Computed values

HSE06 (our DFT code, on a learned potential's structure, mesh ang: 32) run on Cu Σ3(111) with O_Cu at the tight GB site (7× cell) finished: segregation energy per defect = 0.26 eV, boundary energy = 0.13 J/m²
PET-MAD (a learned potential) run on Ru(10-14) GB with S_i at site 1 finished: segregation energy per defect = -1.72 eV, boundary energy = 0.55 J/m², excess volume = 0.551 Å
the mean of r2SCAN and BEEF-vdW run on O* on the Ir monolayer of Ir/Pt/Pd(111) finished: O adsorption energy at 1/4 ML = -2.16 eV, upright O vibration at 1/4 ML = 456 cm⁻¹, energy of swapping the top two layers under oxygen = 0.25 eV/atom
kinetic Monte Carlo on BEEF-vdW (VASP) run on oxygen on the (111) face of rhodium after a 4.6-langmuir dose of O₂ at 450 K finished: oxygen coverage = 0.35 ML
HSE06 (CP2K, on relaxed structures, auxiliary basis: admm-tz2p, force limit: 0.02) run on As migration along Si⁴⁺-O-Si⁴⁺ in amorphous SiO₂ (model A, across site 1, Si-O-Si angle 119°) finished: formation energy relative to the atom in crystalline Si = 3.21 eV
r2SCAN (our DFT code, on VASP's structure) run on B in a void of the film (site 1, with 1 Co and 3 Si as neighbours) at a contact of amorphous Co0.50Si0.50 on Si, sample 1 finished: segregation energy from the bulk = -0.78 eV, shift of the electron barrier = 0.03 eV
DFT-r2SCAN run on Σ3(112) grain boundary in molybdenum with oxygen segregated to interstitial site 2, in a 3-fold cell finished: segregation energy per defect = -1.67 eV, boundary energy = -0.0600 J/m², excess volume = 0.235 Å, specific resistance = 0.816 fΩ m²
HSE06 (our DFT code) run on O* on the Tc monolayer of Tc/Rh/Re(0001) finished: O adsorption energy at 1/4 ML = -3.74 eV, change in work function at 1/4 ML = -0.19 eV
r2SCAN (our DFT code, on a learned potential's structure, mesh ang: 32) run on Σ17(530) grain boundary in Mo (structure 2) with vacancies at both the loose site and the tight site finished: segregation energy per defect = -3.20 eV, boundary energy = 2.084 J/m²
HSE06 (VASP, on relaxed structures) run on Se jump along Si(0)-Si(II)-O in model C of the Si(110)–SiO₂ interface (entry no. 10, Si-Si distance 2.40 Å, Si-O-Si angle 135°) finished: migration barrier = 1.76 eV
r2SCAN (VASP, on a learned potential's structure, cutoff ev: 450, mesh ang: 32, semicore: True) run on Σ7(123) rhodium grain boundary containing an interstitial fluorine impurity at site 1 finished: segregation energy per defect = -1.66 eV
the mean of r2SCAN and BEEF-vdW run on monolayer Rh/Ru(0001) surface with oxygen adsorbed from 1000 L of O₂ at 250 K (remark: a bulk oxide is more stable) finished: adsorption energy of the last O atoms = -1.01 eV, mean O adsorption energy = -1.65 eV
DFT-r2SCAN run on Ir Σ11(113) with S_i at GB site 1 finished: excess volume = 1.19 Å, specific resistance = 0.666 fΩ m²
DFT-r2SCAN run on Σ3(111) GB in pure Cu finished: boundary energy = 0.0300 J/m², excess volume = 0.00918 Å, specific resistance = 0.029 fΩ m²
PET-MAD (a learned potential, free layers: 5, layers: 8) run on O_ads on Ir/Pd(111) capped with one monolayer of Re (strain = -4.9%) finished: O adsorption energy at 1/4 ML = -3.74 eV, O adsorption energy from 1/4 to 1/2 ML = -3.82 eV, O adsorption energy from 1/2 to 1 ML = -3.48 eV, upright O vibration at 1/4 ML = 555 cm⁻¹
r2SCAN (VASP, relaxed, arrangements: 3) run on C diffusion hop along (NH)_O–Si⁴⁺–O in Si(110)/SiO₂ interface model A at a strain of -3.5% (around site 17, ∠Si–O–Si = 135° and 117°) finished: formation energy relative to the atom in crystalline Si = 3.27 eV
r2SCAN (VASP, relaxed, force limit: 0.015) run on Na hopping along O-Si⁴⁺-O in amorphous SiO2, model D (around 18: Si-O-Si 116° and 148°) finished: formation energy relative to the atom in crystalline Si = -2.07 eV
DFT-r2SCAN run on Σ27(115) Rh GB with Si_Rh at the small-volume site finished: excess volume = 0.934 Å, specific resistance = 0.62 fΩ m²
r2SCAN (our DFT code, on a learned potential's structure, grain ang: 16, mesh ang: 32) run on Ru(20-23) GB with O_i at site 3 finished: segregation energy per defect = -0.9 eV
DFT-r2SCAN run on In for Si in plane 1 (site 1, with 3 Ti, 2 Ge and 1 Si as neighbours) at a contact of amorphous Ti0.62(Si,Ge)0.38 on Si0.5Ge0.5, sample 3 finished: volume added by the dopant = 7.97 Å³, energy left once the dopant is taken out = 0.00015 eV, volume change left once the dopant is taken out, in size = 0.25 Å³
HSE06 (CP2K, on relaxed structures, arrangements: 3) run on Bi diffusion step along Si³⁺-O-Si⁴⁺ linkage no. 5 (θ(Si-O-Si) = 132°) at the model C (110) Si/SiO₂ interface finished: energy change in the hop = 0.06 eV
DFT-HSE06 run on Si⁰–Sn–O diffusion pathway of As, with Sn substituted for Si²⁺, in Si(001)/SiO₂ interface model A (entry 32: Si–Si distance 2.36 Å, Si–O–Si angle 142°) finished: formation energy relative to the atom in crystalline Si = 0.63 eV, energy change in the hop = 1.31 eV, migration barrier = 2.59 eV
a tunnelling model on r2SCAN (VASP, relaxed) run on Sb_Ge at the a-Ti₀.₅₀Ge₀.₅₀/Ge contact (plane 4, site 1, 4 Ge neighbours, sample 1) finished: log10 of the contact resistivity in Ω cm² = -9.64
PET-MAD (a learned potential) run on Σ11(113) copper boundary with its compressed lattice site occupied by S solute finished: segregation energy per defect = 0.15 eV, excess volume = 1.61 Å
DFT-r2SCAN run on substitutional Sb on Si site 2 (3 Ge and 1 Si neighbors) in layer 5 of the a-Ni₀.₅₀(Si,Ge)0.50/Si₀.₅Ge₀.₅ interface (sample 4) finished: volume added by the dopant = 9.44 Å³, energy left once the dopant is taken out = 0.0017 eV, volume change left once the dopant is taken out, in size = 0.33 Å³
LDA (CP2K, on a learned potential's structure, grid ry: 600, mesh ang: 28, transmission mesh ang: 130) run on (20-23) ruthenium grain boundary with the atom at the spacious site removed finished: specific resistance = 0.652 fΩ m²
r2SCAN (our DFT code, on VASP's structure) run on P for Si in the film (site 2, with 2 Ti and 4 Si as neighbours) at a contact of amorphous Ti0.50Si0.50 on Si, sample 8 finished: segregation energy from the bulk = -0.26 eV, shift of the electron barrier = -0.08 eV
DFT-r2SCAN run on substitutional boron dopant at the amorphous-Ti₀.₅₀Si₀.₅₀-on-Si contact (wide sample 4, atomic layer 1, Si site 2, neighbouring atoms: 3 Ti and 3 Si) finished: volume added by the dopant = -7.90 Å³, energy left once the dopant is taken out = -0.022 eV, volume change left once the dopant is taken out, in size = 2.0 Å³
the mean of r2SCAN and BEEF-vdW run on O/Ir(111) system at an applied strain of +0.5% finished: O adsorption energy at 1/4 ML = -1.62 eV, O adsorption energy from 1/4 to 1/2 ML = -1.34 eV, O adsorption energy from 1/2 to 1 ML = -0.42 eV, energy of swapping the top two layers under oxygen = 0.00 eV/atom
HSE06 (CP2K, on a learned potential's structure) run on B hopping along Si³⁺-O-Si⁴⁺ at a Si(001)/SiO2 interface, model B (across 25: Si-O-Si 153°) with charge +1 finished: migration barrier = 2.49 eV
LDA (SIESTA, on a learned potential's structure, single-ζ) run on Ru (10-13) GB with C_i (site 1) + O_Ru (tight site) finished: specific resistance = 0.601 fΩ m²
MP2 (Psi4) run on Al(SiH₃) insertion into H₃Si-Br finished: binding energy of the complex = 20.16 kJ/mol